First-principles data

With DFT-PBE, we obtain for HfTlAlAs2 [P-4m2] a heat of formation of -0.19 eV/atom.
With mBJ, we obtain for YHfNO2 [Pmma] an electron effective mass m* of 0.59 m_0.
Calculations on In2Ga2SeTe3 [Fmm2] (ε_biax = -1.5% in the (001) plane) with DFT-PBE yield a mean atomic volume of 30.0 A^3/atom.
Calculations on TiGeSi2O8 [Immm] with DFT-PBEsol yield a reciprocal of the direction-averaged inverse hole effective mass of 1.481 m_0.
With HSE06@PBE, we obtain for Mg5Cd3S8 [P-4] (ε_[100] = +1%, uniaxial) a calculated band-gap energy of 3.46 eV.
With GW (G0W0@LDA), we obtain for CaMgAsBr [Pmm2] (at 1 gigapascals) a calculated smallest direct gap of 2.060 eV.
Calculations on SnWO5 [Cc] (ε_[010] = -1%, uniaxial) with PET-OMat-S (machine-learned potential) yield an E_strained − E_unstrained of 0.368 meV atom⁻¹ and a uniaxial tensile stress (negative in compression) of -0.976 GPa.
With PET-OMat-S (machine-learned potential), we obtain for HfNb2TiC4 [R3m] a mean atomic volume of 11.4 A^3/atom.
With PET-OMat-S (machine-learned potential), we obtain for ZrWMoC2 [R3m] a VRH shear modulus G of 112.2 GPa, a VRH-averaged elastic modulus E of 287.4 GPa, an elastic stiffness constant C11 of 384.8 GPa, an elastic stiffness constant C12 of 119.2 GPa, an elastic stiffness constant C13 of 146.2 GPa and an elastic stiffness constant C33 of 374.2 GPa.
With DFT-r2SCAN, we obtain for GeBiSbTe4 [C2/m] (ε_biax = +0.5% in the (010) plane) (remark: doubtful: the average over energy may be far from the value at the Fermi level itself, and can even change the other way) a near-Fermi-level density of states (DOS, window half-width ≈ 0.4 eV) of 0.410 states/eV per atom.
Calculations on InAl3N4 [P3m1] (ε_[0001] = -2.4%, uniaxial) with HSE06@PBE yield a calculated band-gap energy of 2.80 eV.
Calculations on InGa3N4 [P3m1] (ε_biax = -0.5% in the (0001) plane) with DFT-PBEsol yield an E_strained − E_unstrained of 0.759 meV atom⁻¹ and an average in-plane stress (tensile positive) of -1.797 GPa.